First-principles data

We ran DFT-HSE06 on GeBiSbSe$_4$ in R3m (remark: doubtful: the step to a band edge, which was taken from another method's bands, may not hold here) and found that its calculated band gap is 0.17 eV. When a two-dimensional structure of In$_2$TeSe in P3m1 (layer number N = 1) is calculated with HSE06@PBE, the calculated band gap is 1.79 eV. We ran DFT-PBE on the rocksalt lanthanum monoarsenide(110) surface (thickness t = 19.7 Å) and found that its surface energy is 1.09 J/m². We ran DFT-PBEsol on the Zn$_4$S$_3$Te(11-20) surface in P3m1 (thickness t = 7.8 Å) and found that its ionization potential is 5.53 eV. When a two-dimensional structure of zirconium chloronitride in R-3m (2L) is calculated with PBE+D3(BJ), the cleavage energy is 0.29 J/m². We ran DFT-PBE on the neutral In vacancy (V$_{\mathrm{In}}$) in InAlPAs in R3m (periodic cell with 28 atoms) (remark: doubtful: the moment doesn't fit the electron count, so bands are partly filled on this k-mesh) and found that its calculated widest gap near the Fermi level is 0.434 eV and its calculated gap between filled and empty levels is 0.000 eV. In the lab, Si3N4 (amorphous) shows a band gap of 5.0 eV (298 K). We ran PBE+D3 on beta-trisilicon tetranitride and found that its calculated band gap is 4.24 eV. We ran DFT-r2SCAN on an In substitutional on Zn (In$_{\mathrm{Zn}}$) in zinc gallium oxide in I4$_1$/amd (1 out of 4) (remark: doubtful: it includes the strain energy of another functional's geometry) and found that its substitution energy is 1.83 eV. When the monoclinic InGaO$_3$(100) surface (thickness t = 19.1 Å) is calculated with DFT (LDA) (remark: doubtful: it includes the strain energy of another functional's geometry), the surface energy is 0.66 J/m². When ZrGeSi4N8 in Pm is calculated with DFT (LDA), the calculated band gap is 2.55 eV. We ran HSE06@PBE on H$_4$AsF in Cmc2$_1$ and found that its calculated band gap is 5.91 eV. In experiments on AlP (F-43m), the formation enthalpy is -166.5 kJ/mol, or -0.8628 eV/atom (single crystal, 298 K). We ran DFT (LDA) on zinc-blende AlP in F-43m and found that its energy of formation is -0.61 eV per atom. When the In$_3$Al$_2$As$_5$(11-20) surface in R3m (thickness t = 6.3 Å) is calculated with DFT-PBEsol, the ionization potential is 5.11 eV. When Nb$_4$W$_4$Al$_{23}$Zn in I4/mmm is calculated with r²SCAN+SOC, the density of states within about 0.4 eV of the Fermi level is 0.316 states/eV per atom. When the WC-type tungsten mononitride(11-20) surface (thickness t = 8.5 Å) is calculated with DFT-PBEsol, the mean distance to the nearest neighbour is 2.119 Å, the distance between the film's outermost nuclei is 6.973 Å and the shortest distance between two atoms is 2.081 Å. Experimentally, CdS (P63mc) has an electron affinity of 4.5 eV (approximate value). When the wurtzite cadmium(II) sulfide(11-20) surface in P6$_3$mc (thickness t = 8.2 Å) is calculated with DFT-PBE, the electron affinity is 4.20 eV.